Calculated properties

SiO2 (P6222); PBEsol+D3(BJ); relative energy vs. the P6322 polymorph -26.64 meV/atom